First-principles data

Compound & Space group & Functional & Result \\
\hline
PtRh$_{2}$CoLa$_{8}$ & P2/m & r²SCAN & number of 5d electrons per lanthanum atom in filled states 2.1; mean energy of the filled lanthanum 5d states measured from the Fermi level -1.72 eV; number of 4f electrons per lanthanum atom in filled states 0.2; mean energy of the filled lanthanum 4f states measured from the Fermi level -1.97 eV; number of 3d electrons per cobalt atom in filled states 7.9; mean energy of the filled cobalt 3d states measured from the Fermi level -1.77 eV \\
Sb3Se4 & C2/m & r2SCAN+rVV10 & number of 5s electrons per antimony atom in filled states 1.9; mean energy of the filled antimony 5s states measured from the Fermi level -9.26 eV; number of 5p electrons per antimony atom in filled states 2.6; number of 4p electrons per selenium atom in filled states 4.4; mean energy of the filled selenium 4p states measured from the Fermi level -3.75 eV \\
Cu3Nb(PO4)4 & Pm & r²SCAN & number of 3d electrons per copper atom in filled states 9.1; mean energy of the filled copper 3d states measured from the Fermi level -2.42 eV; number of 4d electrons per niobium atom in filled states 2.5; mean energy of the filled niobium 4d states measured from the Fermi level -6.23 eV; number of 3p electrons per phosphorus atom in filled states 1.0; mean energy of the filled phosphorus 3p states measured from the Fermi level -6.31 eV \\
Mn6Ru6Ga3Ge & R-3m & r²SCAN & number of 3d electrons per manganese atom in filled states 5.6; mean energy of the filled manganese 3d states measured from the Fermi level -3.02 eV; number of 4d electrons per ruthenium atom in filled states 7.5; mean energy of the filled ruthenium 4d states measured from the Fermi level -2.60 eV; number of 4s electrons per gallium atom in filled states 1.2; mean energy of the filled gallium 4s states measured from the Fermi level -7.52 eV \\